* monoclinic Ba₉SeTe₂ in C2/m, No. 12: DFT-PBEsol longitudinal sound velocity vl (polycrystalline) 2.171 km/s, polycrystalline shear wave velocity 1.123 km/s, θD from elastic constants 99.59 K
* solid hydrogen peroxide (HO) in P41212, at 2 GPa: rVV10 (remark: without LO-TO splitting) highest Γ-point phonon frequency 3158 cm-1